{"compound": "LiCe3Se4", "space_group": "Pm-3m, no. 221", "method": "r²SCAN+rVV10", "remark": "the magnetic order is undecided", "highest magnetic moment on any atom [μB]": 1.07, "saturation magnetic polarisation J_s [T]": 0.19, "absolute spin polarisation at the Fermi level [%]": 32, "energy gain of the FM state over the most stable alternative spin configuration [meV per magnetic atom]": 34}
{"compound": "Y3Rh2Cd3", "space_group": "P-62m", "system": "(10-10) surface", "method": "the study of adsorption in HSE06+D4 (starting from r²SCAN's structures)", "E_ads of CO (HSE06+D4) [eV]": -1.73}
{"compound": "Y2AgCd", "space_group": "P4/mmm, no. 123", "system": "(103) facet", "method": "DFT-r2SCAN", "workfunction [eV]": 3.43}
{"compound": "Cr23C6-type Fe23B6", "system": "(111) facet", "method": "BEEF-vdW, on RPBE's structures", "O adsorption energy (BEEF-vdW) [eV]": -0.97}
{"compound": "Ag2HgGeTeSe3", "space_group": "P1, no. 1", "method": "DFT-r2SCAN", "V/N [Å³/atom]": 27.6}
{"compound": "Sn2Te2Se", "space_group": "Pnma, no. 62", "method": "DFT-HSE06", "calculated minimum direct band gap [eV]": 0.34}
{"compound": "TeSe5", "space_group": "C2, no. 5", "method": "G₀W₀@r²SCAN (with r²SCAN's spin-orbit coupling added)", "minimum vertical band gap from one-shot GW with spin-orbit coupling [eV]": 1.38, "calculated ΔE_g (direct minus fundamental, SOC-corrected G0W0) [eV]": 0.05}
{"compound": "Gd3AlO", "space_group": "Pm-3m, no. 221", "system": "(221) facet", "method": "r²SCAN+rVV10", "surface energy per unit area [J/m²]": 1.41}
{"compound": "HfSi53", "space_group": "F-43m, no. 216", "method": "DFT-HSE06", "V/N [Å³/atom]": 20.4}
{"compound": "Hf2Ti3C4", "space_group": "C2/m, no. 12", "method": "DFT-r2SCAN", "density [g/cm³]": 8.17, "decomposition energy (negative if stable) [meV atom⁻¹]": 23, "cohesive energy [eV atom⁻¹]": 7.34, "N(E_F) [per eV per atom]": 0.33}
{"compound": "Y2Hf2N3", "space_group": "C2/m, no. 12", "system": "(31-1) facet", "method": "RPBE", "adsorption energy of atomic hydrogen at the GGA-RPBE level [eV]": -0.86, "adsorption energy of atomic nitrogen at the GGA-RPBE level [eV]": -2.46, "ΔE_H* − ΔE_N* (RPBE) [eV]": 1.597}
{"compound": "Nd2NCl2F", "space_group": "Ibam, no. 72", "method": "G₀W₀@r²SCAN, before the exciton", "remark": "4f levels left out", "one-shot GW bandgap before subtracting the exciton binding energy [eV]": 4.30}
{"compound": "europium monosilicide", "space_group": "Cmcm, no. 63", "method": "DFT-r2SCAN", "density [g/cm³]": 5.99, "decomposition energy (negative if stable) [meV atom⁻¹]": -40, "cohesive energy [eV atom⁻¹]": 4.10, "N(E_F) [per eV per atom]": 0.82, "observed": "density = 5.693 g/cm³ (X-ray)"}
{"compound": "magnesium thiochromite", "space_group": "C2/m, no. 12", "method": "DFT-r2SCAN", "E_form [eV atom⁻¹]": -1.24}
{"compound": "HfMoAl6", "space_group": "P4/mmm, no. 123", "system": "(111) facet", "method": "DFT-r2SCAN", "surface energy per unit area [J/m²]": 1.67}
{"compound": "TaReSi", "space_group": "P-62m, no. 189", "method": "DFT-r2SCAN", "E_form [eV atom⁻¹]": -0.53}
{"compound": "Ca2Rh3Zn", "space_group": "R-3m, no. 166", "system": "(10-11) facet", "method": "DFT-r2SCAN", "remark": "on (10−11), nearest to Rh", "energy barrier for dissociating gaseous N2 on the surface (r²SCAN) [eV]": 0.87, "activation barrier E_a for N2(ads) dissociation calculated with the r2SCAN functional [eV]": 2.36, "r2SCAN saddle-point energy for N2 dissociation [eV]": 0.87, "dissociative chemisorption energy of N2 with fragments on neighbouring sites at the r²SCAN level [eV]": 0.21}
{"compound": "Ga3AsTe2Se", "space_group": "Cm", "method": "r²SCAN+rVV10", "elastic shear modulus [GPa]": 27, "modulus of elasticity in tension [GPa]": 67}
{"compound": "CaZnGeO4", "space_group": "Pnma, no. 62", "method": "r²SCAN+U", "compression modulus [GPa]": 110}
{"compound": "ordered Hg0.125Zn1.875NbN3", "space_group": "P1, no. 1", "method": "r²SCANh", "E_form [eV atom⁻¹]": -0.59}
{"compound": "cadmium chloride", "space_group": "R-3m, no. 166", "method": "r²SCAN+rVV10", "elastic shear modulus [GPa]": 12, "modulus of elasticity in tension [GPa]": 30}
{"compound": "Zr5Hg3", "space_group": "P4/mmm, no. 123", "system": "(110) facet", "method": "DFT-r2SCAN", "surface energy per unit area [J/m²]": 1.46}
{"compound": "Pd8CuAu2", "space_group": "C2/m", "system": "(100) surface", "method": "DFT-r2SCAN", "surface energy per unit area [J/m²]": 1.60}
{"compound": "ordered CdSn0.5Si0.5N2", "space_group": "Pmn2_1, no. 31", "system": "(230) facet", "method": "DFT-r2SCAN", "surface energy per unit area [J/m²]": 1.43}